When the (2̄21) surface of fibrous red phosphorus (P) (outermost layer P (out of 6 P), subsurface 3 P (out of 7 P), 4 P, 4 P (out of 7 P), 5 P (out of 6 P) and 8 P, from the bulk band edges) is calculated with r2SCAN+rVV10, the E_vac − E_VBM is 5.8 eV.

We ran HSE06 on the (010) surface of orthorhombic CaTiO₃ (outermost layer CaO, subsurface O, from the bulk band edges) and found that its E_vac − E_VBM is 5.1 eV.

When the (110) surface of Tm₂MgSe₄ (Fd3̄m) (outermost layer half a layer of Tm, subsurface Se, from the bulk band edges) is calculated with r2SCAN+rVV10 (remark: 4f levels left out), the E_vac − E_VBM is 5.9 eV.

We ran HSE06 on the (010) surface of Ag₂Cr₂GeS₆ (C2/m) (outermost layer GeS₂, subsurface AgCr, from the bulk band edges) and found that its E_vac − E_VBM is 7.0 eV.

When the (11-1) surface of fergusonite LaNbO4 (C2/c) (ending in O over La, from the bulk band edges) is calculated with HSE06, the E_vac − E_VBM is 6.2 eV.

We ran r2SCAN on the (101̄2) surface of SrMg₅P₄ (P3̄m1) (outermost layer Mg, subsurface Mg and P, from the bulk band edges) and found that its E_vac − E_VBM is 3.8 eV.

We ran HSE06 on the (112̄0) surface of InCrF₆ (R3̄) (outermost layer F, subsurface F and F, from the bulk band edges) and found that its E_vac − E_VBM is 10.4 eV.

When the (001) surface of K₃NS₂O₆·H₂O (P1̄) (outermost layer H, subsurface KO, from the bulk band edges) is calculated with HSE06, the E_vac − E_VBM is 6.9 eV.

We ran r2SCAN+rVV10 on the (110) surface of BaGaAlTe₄ (P4/nbm) (outermost layer half a layer of Ba, subsurface Te, from the bulk band edges) and found that its E_vac − E_VBM is 4.0 eV.

We ran r2SCAN on the (201) surface of CaGe₂O₅ (Pbam) (outermost layer O, subsurface CaGe₂O₂, from the bulk band edges) and found that its E_vac − E_VBM is 7.6 eV.

We ran r2SCAN+U on the (100) surface of Zn₂VO(PO₄)₂ (I4cm) (outermost layer half a layer of VO, subsurface O, from the bulk band edges) and found that its E_vac − E_VBM is 7.1 eV.

When the (001) surface of YZnAsO (P4/nmm) (ending in half a plane of Zn over As, from the bulk band edges) is calculated with r2SCAN, the E_vac − E_VBM is 4.8 eV.

We ran HSE06 on the (0001) surface of BaNi2V2O8 (R-3) (ending in half a plane of Ba over O, from the bulk band edges) and found that its E_vac − E_VBM is 5.8 eV.

We ran r2SCAN on the (010) surface of YCuS₂ (P2₁2₁2₁) (outermost layer S, subsurface S, from the bulk band edges) and found that its E_vac − E_VBM is 5.8 eV.

When the (001) surface of BeZnGe₂As₄ (I4̄) (outermost layer half a layer of As, subsurface BeGe, from the bulk band edges) is calculated with r2SCAN, the E_vac − E_VBM is 5.3 eV.

When the (100) surface of Sr₂CaMoO₆ (Pmmn) (outermost layer half a layer of O, subsurface O, Sr₂CaMoO₂, O and 2 O, from the bulk band edges) is calculated with HSE06, the E_vac − E_VBM is 6.7 eV.

We ran r2SCAN+rVV10 on the (100) surface of SnSiS₃ (P2₁/c) (outermost layer half a layer of S, subsurface Si, from the bulk band edges) and found that its E_vac − E_VBM is 5.8 eV.

We ran HSE06 on the (001) surface of MnTiS4 (P2/m) (ending in 2 S over MnTi, from the bulk band edges) and found that its E_vac − E_VBM is 6.1 eV.

We ran r2SCAN+U on the (102̄) surface of Tutton's salt K₂Fe(SO₄)₂·6H₂O (outermost layer half a layer of H, subsurface half a layer of H and H, from the bulk band edges) and found that its E_vac − E_VBM is 4.6 eV.

We ran HSE06 on the (101̄) surface of MgZn₃O₄ (Cm) (outermost layer MgZnO₂, subsurface Zn₂O₂, from the bulk band edges) and found that its E_vac − E_VBM is 6.5 eV.

We ran HSE06 on the (010) surface of Cs₄MnAs₂S₈ (P1̄) (outermost layer Cs, subsurface S, from the bulk band edges) and found that its E_vac − E_VBM is 4.7 eV.

When the (011) surface of GaP₃O₉ (P2₁/c) (outermost layer half a layer of Ga₂O₆, subsurface P, from the bulk band edges) is calculated with HSE06, the E_vac − E_VBM is 9.6 eV.

We ran HSE06 on the (001) surface of beta-TaON (P21/c) (ending in N over O, from the bulk band edges) and found that its E_vac − E_VBM is 7.9 eV.

When the (101) surface of Ba2SrAs4 (Fdd2) (ending in 2 As over Sr, from the bulk band edges) is calculated with r2SCAN+rVV10, the E_vac − E_VBM is 3.9 eV.

We ran HSE06 on the (010) surface of C₂₄H₂₆Cd₂N₄O₁₀ (P1̄) (outermost layer H (out of HO), subsurface H (out of CH₂O₂), CH (out of CH₂), H (out of CH₂), Cd, CHO₂ (out of CH₂O₂), O (out of HO) and HN, from the bulk band edges) and found that its E_vac − E_VBM is 6.2 eV.

We ran HSE06 on the (112) surface of Sr₂ZnWO₆ (I4/m) (outermost layer 2 O, subsurface O, from the bulk band edges) and found that its E_vac − E_VBM is 7.4 eV.

We ran HSE06 on the (001) surface of Ba₄Mg(CN₂)₄F₂ (P2₁/c) (outermost layer N (out of BaN₂), subsurface C, BaN and MgF₂, from the bulk band edges) and found that its E_vac − E_VBM is 5.5 eV.

We ran HSE06 on the (100) surface of FeAsS (P2₁/c) (outermost layer S, subsurface Fe, from the bulk band edges) and found that its E_vac − E_VBM is 6.2 eV.

We ran r2SCAN+U on the (001) surface of double perovskite Ca₂FeMoO₆ (outermost layer Ca₂O₂, subsurface 2 O, from the bulk band edges) and found that its E_vac − E_VBM is 3.1 eV.

When the (010) surface of Sr₅Ge₂P₆ (Pbam) (outermost layer Sr, subsurface P, from the bulk band edges) is calculated with HSE06, the E_vac − E_VBM is 2.1 eV.

When the (001) surface of Ba₂(O₂)F₂ (C2/m) (outermost layer F, subsurface Ba, from the bulk band edges) is calculated with r2SCAN, the E_vac − E_VBM is 4.5 eV.

When the (101) surface of K₂HgO₂ (I4/mmm) (outermost layer K, subsurface O, from the bulk band edges) is calculated with r2SCAN, the E_vac − E_VBM is 3.4 eV.